When the reaction Rh(MeCp)(chd)* + O* → Rh(cyclo[C(CH2)CHCHCHCH])(chd)* + OH* on Rh(211) precovered with 7.9 O per nm² (1.78 nm² cell, chd: 1,3-cyclohexadiene) is calculated with rev-vdW-DF2 (remark: this method missed its lab check on clean surfaces' barriers; the layer rearranges into a higher form than its reference, and a lower one may exist; an adsorbate's ring lies on the surface, and has nearly left its metal), the reaction barrier referenced to the separately adsorbed reactants is 0.85 eV.